Computed values

Task: estimate the r²SCAN result for Mg<sub>2</sub>Rh<sub>2</sub>Ge (No. 127).
Answer: average Bader charge of Mg 1.57 e, average Bader charge of Rh -1.54 e and average Bader charge of Ge -0.08 e

Task: estimate the r²SCAN result for Sc<sub>6</sub>SbP<sub>2</sub>Se<sub>3</sub> (No. 12).
Answer: average Bader charge of Sc 1.64 e, average Bader charge of Sb -1.58 e, average Bader charge of P -1.97 e and average Bader charge of Se -1.44 e

Q: What does r²SCAN+U give for Ni<sub>2</sub>MnFe<sub>3</sub>(PO<sub>4</sub>)<sub>6</sub> (No. 146)?
A: The average Bader charge of Ni is 1.47 e, the average Bader charge of Mn is 2.14 e, the average Bader charge of Fe is 2.07 e, the average Bader charge of P is 3.90 e and the average Bader charge of O is -1.45 e.

Task: estimate the r²SCAN+rVV10 result for Pu<sub>3</sub>Sb (No. 221).
Answer: average Bader charge of Pu 0.50 e and average Bader charge of Sb -1.50 e

Task: estimate the r²SCAN result for Ga<sub>6</sub>AlSn (No. 123).
Answer: average Bader charge of Ga -0.12 e, average Bader charge of Al 0.65 e and average Bader charge of Sn 0.09 e

Q: What does r²SCAN+rVV10 give for TaTe<sub>2</sub> (No. 42)?
A: The average Bader charge of Ta is 1.30 e and the average Bader charge of Te is -0.65 e.

Task: estimate the r²SCAN+rVV10 result for Ca<sub>4</sub>AsS<sub>2</sub>Br (No. 139).
Answer: average Bader charge of Ca 1.48 e, average Bader charge of As -1.98 e, average Bader charge of S -1.54 e and average Bader charge of Br -0.87 e

Task: estimate the r²SCAN result for Y2V4Zn3N3 (C2/c).
Answer: average Bader charge of Y 1.69 e, average Bader charge of V 1.12 e, average Bader charge of Zn -0.83 e and average Bader charge of N -1.79 e

Q: What does r²SCAN give for Ba<sub>2</sub>TlIn (No. 38)?
A: The average Bader charge of Ba is 1.09 e, the average Bader charge of Tl is -1.10 e and the average Bader charge of In is -1.07 e.

Q: What does r²SCAN give for Sr<sub>2</sub>Mg<sub>3</sub>Pd<sub>2</sub> (No. 12)?
A: The average Bader charge of Sr is 1.25 e, the average Bader charge of Mg is 1.02 e and the average Bader charge of Pd is -2.78 e.

Q: What does r²SCAN give for BaSr<sub>5</sub>Pt<sub>3</sub> (No. 10)?
A: The average Bader charge of Ba is 1.05 e, the average Bader charge of Sr is 1.14 e and the average Bader charge of Pt is -2.25 e.

Task: estimate the r²SCAN+rVV10 result for C<sub>11</sub>H<sub>8</sub>Br<sub>2</sub>N<sub>4</sub> (No. 9).
Answer: average Bader charge of C 0.36 e, average Bader charge of H 0.18 e, average Bader charge of N -1.30 e and average Bader charge of Br -0.10 e

Q: What does r²SCAN give for Ca<sub>6</sub>Au<sub>5</sub>Zn (No. 71)?
A: The average Bader charge of Ca is 1.37 e, the average Bader charge of Au is -1.46 e and the average Bader charge of Zn is -0.91 e.

Task: estimate the r²SCAN result for La<sub>2</sub>Ag<sub>3</sub>Zn<sub>4</sub>In (No. 115).
Answer: average Bader charge of La 1.56 e, average Bader charge of Ag -0.75 e, average Bader charge of Zn -0.17 e and average Bader charge of In -0.19 e

Q: What does r²SCAN+rVV10 give for Cs4ZnP2 (R-3m)?
A: The average Bader charge of Cs is 0.70 e, the average Bader charge of Zn is 0.12 e and the average Bader charge of P is -1.47 e.

Task: estimate the r²SCAN result for ScPtSi<sub>2</sub> (No. 62).
Answer: average Bader charge of Sc 1.59 e, average Bader charge of Pt -2.02 e and average Bader charge of Si 0.22 e

Task: estimate the r²SCAN+rVV10 result for Hg<sub>3</sub>Po<sub>2</sub>Br<sub>2</sub> (No. 199).
Answer: average Bader charge of Hg 0.28 e, average Bader charge of Po 0.21 e and average Bader charge of Br -0.62 e

Q: What does r²SCAN+rVV10 give for TlCdBr2Cl (P4/mmm)?
A: The average Bader charge of Tl is 0.79 e, the average Bader charge of Cd is 1.15 e, the average Bader charge of Br is -0.63 e and the average Bader charge of Cl is -0.69 e.

Task: estimate the r²SCAN+rVV10 result for C16H15N3OS (P-1).
Answer: average Bader charge of C 0.18 e, average Bader charge of H 0.09 e, average Bader charge of O -1.15 e, average Bader charge of N -0.98 e and average Bader charge of S -0.01 e

Q: What does r²SCAN+rVV10 give for C18H14N2O2S2 (P21/c)?
A: The average Bader charge of C is 0.19 e, the average Bader charge of H is 0.06 e, the average Bader charge of O is -1.16 e, the average Bader charge of N is -1.27 e and the average Bader charge of S is 0.23 e.

Q: What does r²SCAN give for Co<sub>7</sub>Pt<sub>6</sub> (No. 166)?
A: The average Bader charge of Co is 0.38 e and the average Bader charge of Pt is -0.44 e.

Task: estimate the r²SCAN result for Hf4TiRu5 (P4/mmm).
Answer: average Bader charge of Hf 1.57 e, average Bader charge of Ti 1.46 e and average Bader charge of Ru -1.55 e

Task: estimate the r²SCAN result for Sr<sub>6</sub>PbO<sub>8</sub> (No. 225).
Answer: average Bader charge of Sr 1.57 e, average Bader charge of Pb 1.95 e and average Bader charge of O -1.42 e

Task: estimate the r²SCAN+rVV10 result for C<sub>7</sub>H<sub>6</sub>BrNO (No. 14).
Answer: average Bader charge of C 0.08 e, average Bader charge of H 0.17 e, average Bader charge of O -0.77 e, average Bader charge of N -0.68 e and average Bader charge of Br -0.10 e

Task: estimate the r²SCAN+U result for CaCoF5 (Cm).
Answer: average Bader charge of Ca 1.72 e, average Bader charge of Co 2.01 e and average Bader charge of F -0.75 e

Task: estimate the r²SCAN result for MgAu2Zn (P63/mmc).
Answer: average Bader charge of Mg 1.63 e, average Bader charge of Au -1.05 e and average Bader charge of Zn 0.48 e

Task: estimate the r²SCAN result for Zr<sub>3</sub>V<sub>3</sub>C (No. 227).
Answer: average Bader charge of Zr 1.23 e, average Bader charge of V -0.48 e and average Bader charge of C -2.24 e

Q: What does r²SCAN give for LaAgZn<sub>2</sub> (No. 62)?
A: The average Bader charge of La is 1.39 e, the average Bader charge of Ag is -0.61 e and the average Bader charge of Zn is -0.39 e.

Q: What does r²SCAN+rVV10 give for Pr(NO<sub>3</sub>)(OH)<sub>2</sub> (No. 4)?
A: The average Bader charge of Pr is 2.32 e, the average Bader charge of N is 0.91 e, the average Bader charge of H is 0.60 e and the average Bader charge of O is -0.88 e.

Task: estimate the r²SCAN+rVV10 result for CsBaBiCl6 (P-31c).
Answer: average Bader charge of Cs 0.89 e, average Bader charge of Ba 1.62 e, average Bader charge of Bi 1.77 e and average Bader charge of Cl -0.71 e

Task: estimate the r²SCAN result for Ba2Pd4In3Ga (P-4m2).
Answer: average Bader charge of Ba 1.28 e, average Bader charge of Pd -0.88 e, average Bader charge of In 0.27 e and average Bader charge of Ga 0.13 e

Q: What does r²SCAN+rVV10 give for C<sub>30</sub>H<sub>24</sub>Cl<sub>2</sub>CuN<sub>4</sub>O<sub>2</sub> (No. 2)?
A: The average Bader charge of N is -1.30 e, the average Bader charge of H is 0.08 e, the average Bader charge of Cu is 1.07 e, the average Bader charge of C is 0.20 e, the average Bader charge of O is -1.20 e and the average Bader charge of Cl is -0.65 e.